DFT results

- clean m-HfO2(-111), surface O atom (bonded to 2 Hf, and to C of the adsorbate; level with the adsorbate-free surface's top heavy atom) beside intact adsorbed HCOOH, at a coverage of 0.76/nm²: r2SCAN+rVV10 (remark: at best metastable, as a reacted form is lower) O-Hf bond length (min) 2.10 Å, largest bonded O–Hf distance 2.22 Å, O–C(ads) bond length 1.39 Å